First-principles data

According to GGA-PBEsol, CsAgF3 (I4/mcm) has an electronic DOS in a window of about ±0.4 eV centered on the Fermi energy of 0.250 states/eV per atom.
According to rev-vdW-DF2, Sb3InTe6 (R-3m) (R-3m order with 0% unlike pairs) has a mean atomic volume of 32.1 Å³ per atom.
At the LDA level, ZrS2 (R-3m) shows an elastic constant C33 of 41.90 GPa, an elastic constant C44 of 3.46 GPa and an isotropic Poisson ratio (VRH) of 0.303.
At the vdW-DF3-opt1 level, VWS4 (Cmm2) shows an electronic DOS in a window of about ±0.2 eV centered on the Fermi energy of 0.497 states/eV per atom.
According to r²SCAN, Al3Ga3N4P2 (P3m1) (-3% uniaxial deformation along [11-20]) has a unit cell dimension a of 3.349 Å, a c of 16.82 Å, a ρ of 4.233 g cm⁻³, an average nearest-neighbor distance ⟨d_NN⟩ of 1.997 Å, a minimum distance from Ga to its nearest neighbors of 1.973 Å and a largest Ga–ligand distance in the first coordination shell of 2.208 Å.
According to r²SCAN, UTlF6 (R-3) has a computed band gap of 2.11 eV.
At the GGA-PBEsol level, ScLa5Sb6 (C2/m) shows a mean atomic volume of 32.1 Å³ per atom.
According to PET-OMat-S (machine-learned potential), Ga2Al3BN6 (R3) has a mean atomic volume of 10.1 Å³ per atom.
At the PET-MAD-S 1.6 (machine-learned potential) level, BiAg2SbSe4 (Cmme) shows a Voigt–Reuss–Hill shear modulus of 20.05 GPa, an E_Hill of 54.11 GPa, an isotropic Poisson ratio (VRH) of 0.350, a polycrystalline longitudinal sound velocity of 3.449 km s⁻¹, a transverse wave speed c_T in a polycrystalline solid of 1.659 km s⁻¹ and a θ_D from elastic constants of 191.0 K.
According to AM05, TlCs2Cl5 (I4mm) has an E_onset (α = 10 μm⁻¹) of 2.962 eV, a reflectivity at 589 nm of 9.579 %, a refractive index n (λ = 589 nm) of 1.897, a 589 nm extinction coefficient of 0.000, a refractive index n (λ = 193 nm) of 2.070 and a 193 nm extinction coefficient of 0.187.
At the LDA level, AlIrTiSr (F-43m) shows an isotropic Poisson ratio (VRH) of 0.430.
According to HSE06+D3, Bi4As2S3 (P-3m1) has a mean atomic volume of 26.3 Å³ per atom.
According to r²SCAN, HgSnS2 (P-3m1) has a reciprocal of the direction-averaged inverse hole effective mass of 0.531 m0, a Voigt–Reuss–Hill shear modulus of 13.58 GPa, an E_Hill of 33.98 GPa, an elastic constant C11 of 88.43 GPa and an elastic constant C12 of 24.01 GPa.
At the GGA-PBEsol level, Pd2LiCs3H4 (Amm2) (remark: doubtful) shows a reciprocal of the direction-averaged inverse hole effective mass of 0.996 m0.
According to PET-OMat-S (machine-learned potential), CaNi2Sb2 (C2/m) (remark: without LO-TO splitting) has an ω_max(Γ) of 243 cm⁻¹.
According to HSE, CsCaP (P4/nmm) has a K_0 of 23 GPa.
According to r²SCAN, W5Ge (Cmmm) has a ρ of 17.54 g cm⁻³, an average nearest-neighbor distance ⟨d_NN⟩ of 2.722 Å, a unit cell dimension a of 4.389 Å, a lattice parameter b of 13.29 Å, a c of 3.219 Å and a mean first-shell distance at the W site of 2.889 Å.
At the PET-OMat-S (machine-learned potential) level, WTiSi3C5 (P3m1) shows a Voigt–Reuss–Hill shear modulus of 82.69 GPa, an E_Hill of 216.4 GPa, an elastic constant C11 of 319.5 GPa, an elastic constant C12 of 97.03 GPa, an elastic constant C13 of 120.6 GPa and an elastic constant C33 of 389.1 GPa.
At the GGA-PBEsol level, CdAl2Co4Mn (Pmmm) shows a formation energy of -0.17 eV atom⁻¹.
At the HSE level, Ru2La2MgLiSi4 (C222) ((001) biaxial strain, ε = -1.5%) shows a mean atomic volume of 17.9 Å³ per atom.
According to rev-vdW-DF2, ZnCN2 (R-3m) (remark: doubtful) has a reciprocal of the direction-averaged inverse hole effective mass of 0.883 m0.
According to r²SCAN, CoPdHf (I4mm) has an electronic DOS in a window of about ±0.2 eV centered on the Fermi energy of 0.593 states/eV per atom, a Fermi-surface average of v_F of 3.125 10⁵ m/s, an electron spin polarization in an energy window around E_F of -14.92 %, a Voigt–Reuss–Hill shear modulus of 63.33 GPa, an E_Hill of 167.7 GPa and an elastic constant C11 of 217.1 GPa.
According to r²SCAN, CO2 (P42/mnm) (P = 6 GPa) (remark: doubtful: it includes the strain energy of another functional's geometry) has a H − H(Cmce) of -0.970 meV/atom.
According to PET-OMAD-S (machine-learned potential), WMoSrS6 (C2/m) has a transverse wave speed c_T in a polycrystalline solid of 1.928 km s⁻¹ and a θ_D from elastic constants of 227.2 K.